Computed values

We ran r2SCAN meta-GGA on FeBi₂TiO₆ in R-3, No. 148 ((0001) biaxial strain, ε = +3%) (remark: doubtful) and found that its total energy per atom referenced to zero strain is 19.36 meV per atom.
We ran MACE-MPA-0 (machine-learned potential) on Ni₃Co₂Si₁₀ in Immm, No. 71 ((001) biaxial strain, ε = +2.4%) and found that its total energy per atom referenced to zero strain is 12.27 meV per atom and its average in-plane normal stress (+ tensile, − compressive) is 5.824 GPa.
We ran r²SCAN+D3(BJ) on TiTeSe₂ in Pm, No. 6 (uniaxial strain ε = +2.4% along [100]) and found that its total energy per atom referenced to zero strain is 4.019 meV per atom and its uniaxial normal stress (compression negative) is 2.334 GPa.
We ran DFT (PBEsol) on BaSrNiSbO6 in F-43m (+1% biaxial strain in the (001) plane) and found that its total energy per atom referenced to zero strain is 2.036 meV per atom and its average in-plane normal stress (+ tensile, − compressive) is 2.865 GPa.
We ran PET-OMAD-S (machine-learned potential) on Ga₂CaSe₂Te₂ in Cccm, No. 66 ((001) biaxial strain, ε = +2.4%) and found that its total energy per atom referenced to zero strain is 7.196 meV per atom and its average in-plane normal stress (+ tensile, − compressive) is 1.686 GPa.
We ran MACE-MPA-0 (machine-learned potential) on AlNiTlF₆ in P312, No. 149 ((0001) biaxial strain, ε = +1.2%) and found that its total energy per atom referenced to zero strain is 1.619 meV per atom and its average in-plane normal stress (+ tensile, − compressive) is 1.327 GPa.
We ran PET-OMAD-S+D3(BJ) (machine-learned potential) on SnAg₂Cl₆ in R-3, No. 148 ((0001) biaxial strain, ε = -3%) and found that its total energy per atom referenced to zero strain is 8.173 meV per atom and its average in-plane normal stress (+ tensile, − compressive) is -2.028 GPa.
When Fe₆NiCo in Cmmm, No. 65 (strained +4.5% in shear between [010] and [100]) is calculated with MEAM (force field), the total energy per atom referenced to zero strain is 9.479 meV per atom and the tangential stress is 5.827 GPa.
When VS in Pnma (-0.8% biaxial strain in the (010) plane) is calculated with CHGNet 0.3.0 (machine-learned potential), the total energy per atom referenced to zero strain is 1.300 meV per atom and the average in-plane normal stress (+ tensile, − compressive) is -1.776 GPa.
We ran DFT (PBEsol) on TiSiO₄ (titanium orthosilicate) in Pmmm, No. 47 ((001) biaxial strain, ε = -3%) and found that its total energy per atom referenced to zero strain is 39.45 meV per atom and its average in-plane normal stress (+ tensile, − compressive) is -23.93 GPa.
When Al₆Ga₂N₆AsP in Cm, No. 8 (uniaxial strain ε = +1% along [100]) is calculated with SOGGA, the total energy per atom referenced to zero strain is 0.952 meV per atom and the uniaxial normal stress (compression negative) is 2.440 GPa.
When Ni₂GeSi in P2₁/m, No. 11 ((001) biaxial strain, ε = +2%) is calculated with PET-OMAD-S (machine-learned potential), the total energy per atom referenced to zero strain is 6.971 meV per atom and the average in-plane normal stress (+ tensile, − compressive) is 4.365 GPa.
When BiNb₂S₆ in C2/m, No. 12 ((001) biaxial strain, ε = -0.5%) is calculated with PET-MAD-S 1.6 (machine-learned potential), the total energy per atom referenced to zero strain is 0.573 meV per atom and the average in-plane normal stress (+ tensile, − compressive) is -0.771 GPa.
We ran PET-OMat-S+D3(BJ) (machine-learned potential) on Ga₆TeSe₂S₃ in P3m1, No. 156 (uniaxial strain ε = +1.5% along [1-100]) and found that its total energy per atom referenced to zero strain is 1.366 meV per atom and its uniaxial normal stress (compression negative) is 1.219 GPa.
We ran r2SCAN meta-GGA on In4AlAs5 in Cm (+1.5% biaxial strain in the (100) plane, other dimensions held) and found that its total energy per atom referenced to zero strain is 5.347 meV per atom and its average in-plane normal stress (+ tensile, − compressive) is 2.054 GPa.
We ran PET-OMat-S+D3(BJ) (machine-learned potential) on C₁₄H₄S₁₂ in P-1, No. 2 ((010) biaxial strain, ε = +2.4%) and found that its total energy per atom referenced to zero strain is 1.058 meV per atom and its average in-plane normal stress (+ tensile, − compressive) is 0.454 GPa.
We ran MEAM (force field) on Ni₂Pt₅ in I4/mmm, No. 139 (+1.5% [110] uniaxial strain, lateral dimensions fixed) and found that its total energy per atom referenced to zero strain is 3.280 meV per atom and its uniaxial normal stress (compression negative) is 4.974 GPa.
We ran PET-OMat-S (machine-learned potential) on Fe3Pd2Ni in Imma (+0.8% biaxial strain in the (001) plane) and found that its total energy per atom referenced to zero strain is 1.023 meV per atom and its average in-plane normal stress (+ tensile, − compressive) is 1.543 GPa.
When AgAl4 in R-3m (-1.2% uniaxial strain along [1-100]) is calculated with EAM (force field), the total energy per atom referenced to zero strain is 0.650 meV per atom and the uniaxial normal stress (compression negative) is -1.072 GPa.
When 27H-silicon carbide ((0001) biaxial strain, ε = -0.5%) is calculated with MACE-MPA-0 (machine-learned potential), the total energy per atom referenced to zero strain is 0.949 meV per atom and the average in-plane normal stress (+ tensile, − compressive) is -2.898 GPa.
When MoO3 in Cmcm (+2% uniaxial strain along [100], other dimensions held) is calculated with rev-vdW-DF2, the total energy per atom referenced to zero strain is 6.866 meV per atom and the uniaxial normal stress (compression negative) is 9.068 GPa.
When Ir3Se2Te4 in C2/m (-1.5% uniaxial strain along [100]) is calculated with PET-OMat-S (machine-learned potential), the total energy per atom referenced to zero strain is 2.209 meV per atom and the uniaxial normal stress (compression negative) is -2.019 GPa.
We ran r2SCAN meta-GGA on Bi₄Zn₂Sr₂CaBa in Cm, No. 8 (+3% biaxial strain parallel to (001), zero out-of-plane strain) and found that its total energy per atom referenced to zero strain is 14.96 meV per atom and its average in-plane normal stress (+ tensile, − compressive) is 2.266 GPa.
When Cu₃W in Fm-3m, No. 225 ((001) biaxial strain, ε = -1.2%) is calculated with PET-OMat-S (machine-learned potential), the total energy per atom referenced to zero strain is 0.849 meV per atom and the average in-plane normal stress (+ tensile, − compressive) is -0.776 GPa.
When HgI (mercury(I) iodide) in I4/mmm, No. 139 ((001) biaxial strain, ε = -3%) is calculated with vdW-DF-cx (remark: doubtful: it relaxed to a cell whose proportions differ from the given one's by over 8%), the total energy per atom referenced to zero strain is 9.061 meV per atom and the average in-plane normal stress (+ tensile, − compressive) is -1.573 GPa.
When Zn₂HgCdTe₄ in Cm, No. 8 ((001) biaxial strain, ε = -0.5%) is calculated with r2SCAN meta-GGA, the total energy per atom referenced to zero strain is 0.371 meV per atom and the average in-plane normal stress (+ tensile, − compressive) is -0.329 GPa.
We ran SevenNet-0 (machine-learned potential) on Fe₂SrSe₄ in I4/m, No. 87 ((001) biaxial strain, ε = +2.4%) and found that its total energy per atom referenced to zero strain is 3.907 meV per atom and its average in-plane normal stress (+ tensile, − compressive) is 1.011 GPa.
We ran non-SCC DFTB (tight binding) on SiO₂ (silicon dioxide) in P6₃22, No. 182 (uniaxial strain ε = -2% along [1-100]) and found that its total energy per atom referenced to zero strain is 1.367 meV per atom and its uniaxial normal stress (compression negative) is -1.521 GPa.
We ran MACE-MPA-0 (machine-learned potential) on Ga₂In₂BAs₅ in R3m, No. 160 (-4.5% biaxial strain parallel to (0001), zero out-of-plane strain) and found that its total energy per atom referenced to zero strain is 49.16 meV per atom and its average in-plane normal stress (+ tensile, − compressive) is -7.901 GPa.
We ran SevenNet-l3i5 (machine-learned potential) on Al₄Co₂RhRu in I4/mmm, No. 139 (+1.5% biaxial strain parallel to (001), zero out-of-plane strain) and found that its total energy per atom referenced to zero strain is 7.593 meV per atom and its average in-plane normal stress (+ tensile, − compressive) is 6.131 GPa.
We ran r2SCAN meta-GGA on Cr3Si in Pm-3n (+1% biaxial strain in the (001) plane) (remark: doubtful) and found that its total energy per atom referenced to zero strain is 4.002 meV per atom.
We ran r2SCAN meta-GGA on T-yttrium niobate ((001) biaxial strain, ε = +2%) (remark: doubtful: two programs disagree under PBEsol) and found that its total energy per atom referenced to zero strain is 9.504 meV per atom.